Calculated properties

1. ZrFeCo (Imma, No. 74): DFT (r2SCAN) D$_{calc}$ 7.90 g/cc, signed distance to the hull of all other phases (positive above) 48 meV atom⁻¹, cohesion energy 5.22 eV/atom, DOS at E$_{F}$ 0.73 per eV per atom
2. HoCoGe (Pnma, No. 62): DFT (r2SCAN) shear modulus 61 GPa, modulus of elasticity in tension 148 GPa
3. NbNiGe (Pnma, No. 62): a learned potential, on slabs that it relaxed and DFT didn't Wulff-averaged surface energy from slabs optimized by a machine learning interatomic potential without DFT relaxation 2.45 J/m2, relative area of the predominant {hkl} family on the equilibrium crystal shape (ECS), from MLIP-optimized slabs without DFT reoptimization 30 %, flatness of the equilibrium crystal shape from slabs relaxed with a machine-learning potential rather than DFT 1, elongation of the Wulff construction from slabs optimized with a machine learning interatomic potential but not with DFT 1.03, sphericity Ψ of the Wulff construction from slabs optimized with a machine-learned interatomic potential and not with DFT 0.96
4. intermetallic SmPd2Al3 (P6/mmm, #191): derived from r2SCAN, and from the RPA on the lowest face (on RPBE's orbitals, with r2SCAN's relaxation) Rice–Thomson ratio μb/γ (b = atomic spacing, γ = RPA surface energy) 10.5
5. LuZr$_{2}$N$_{3}$ (P$\bar{3}$m1, No. 164): DFT (r2SCAN) D$_{calc}$ 8.93 g/cc, signed distance to the hull of all other phases (positive above) 4 meV atom⁻¹, cohesion energy 7.01 eV/atom, DOS at E$_{F}$ 0.25 per eV per atom
6. BaSrMgWO$_{6}$ (F$\bar{4}$3m, No. 216): DFT (r2SCAN) shear modulus 87 GPa, modulus of elasticity in tension 217 GPa
7. Ca5Ir (Pnma): DFT (r2SCAN) bulk elastic modulus 25 GPa
8. Mn6Co5Ge (P3m1), (0001) surface: PET-MAD, on structures that it relaxed and DFT didn't (remark: on the Co side of (0001), with the saddle 1.45 eV below the gas) dissociative adsorption barrier of gas-phase CO (MLIP, on MLIP-relaxed structures) 0.00 eV
9. Ca$_{3}$Au$_{2}$Bi$_{2}$ (Cmmm, No. 65): r2SCAN+rVV10 D$_{calc}$ 8.39 g/cc, signed distance to the hull of all other phases (positive above) 31 meV atom⁻¹, cohesion energy 3.62 eV/atom, DOS at E$_{F}$ 0.30 per eV per atom
10. InZr3N2 (P63/mmc): r2SCAN+rVV10 formation enthalpy -1.50 eV/atom
11. Cu$_{3}$PSe$_{4}$ (copper selenophosphate) (I$\bar{4}$2m, No. 121): r2SCAN+rVV10 shear modulus 30 GPa, modulus of elasticity in tension 80 GPa
12. Ba$_{2}$CoO$_{4}$ (Pnma, No. 62): hybrid DFT (HSE06) net magnetization 0.00 μ_B/atom